{"formula": "wurtzite aluminum nitride", "case": "lithium substitutional on aluminum (Li_{Al}), charge -1, spin 1/2, about C3v symmetry, nucleus: Al with 4 N at 1.87 to 1.91 Å, 1.89 Å from the atom with the most spin, mean of 3 alike", "xc": "DD-PBE0 on HSE06 geometries", "remark": "the isotropic part lacks core polarization", "isotropic ²⁷Al hyperfine coupling a [MHz]": -26.6, "axial ²⁷Al hyperfine coupling b (A∥ = a + 2b) [MHz]": 1.01}
{"formula": "corundum (alumina)", "case": "iridium substitutional on aluminum (Ir_{Al}), charge -2, spin 1, about C3 symmetry, nucleus: Al with 6 O at 1.81 to 2.08 Å, 2.76 Å from the atom with the most spin, mean of 3 alike", "xc": "DD-PBE0 on HSE06 geometries", "remark": "this charge is never the stable one; the isotropic part lacks core polarization", "isotropic ²⁷Al hyperfine coupling a [MHz]": -2.73, "axial ²⁷Al hyperfine coupling b (A∥ = a + 2b) [MHz]": 0.80}